DFT results

amorphous Ta2O5 with 4.7×10¹⁴ OH/cm², bis(acetylacetonato)dicarbonylruthenium adsorbed, 10 Pa gas pressure, 1.27 nm² cell by transition-state theory on rev-vdW-DF2//r2SCAN+rVV10 (remark: not checked against measurements; crowded by its periodic images; one patch of a glass that a learned potential made; the slab has a lower form) → log10 of the equilibrium fractional coverage by the intact molecule, ignoring reactions (250 °C) -3.8
gas-phase dissociation HfCl3(NHtBu)⁺ → HfCl3 + NHtBu⁺ (rearranged) by ωB97M-V//ωB97X-D3(BJ) (remark: not checked against measurements) → dissociation energy at 0 K 0.69 eV